{"formula": "ordered InP0.25As0.25Sb0.5(11-20) surface", "sg": "No. 156", "case": "6.6 Å film", "xc": "MACE-MPA-0 (machine-learned potential)", "surface energy [J/m2]": 0.37}
{"formula": "Mg4IrCu", "sg": "P4/mmm", "case": "(101) surface, 9.1 Å film", "xc": "HSE03", "calculated band gap E_g [eV]": 0.00}
{"formula": "Ti2InN MAX phase", "case": "Gd incorporated on the In sublattice (GdIn), 1 in 8", "xc": "MACE-MPA-0 (machine-learned potential)", "substitution energy [eV]": 0.67}
{"formula": "ScMnSi", "case": "(100)-oriented film, about 8 Å thick (on the ordered crystal's own axes), with Fe for the outermost Mn", "xc": "GGA-PBEsol", "density of electronic states g(E) within roughly 0.2 eV on either side of the Fermi level [states/eV per atom]": 0.798, "spin polarisation near the Fermi level [%]": -11.98, "largest atomic spin magnetic moment [μB]": 1.906}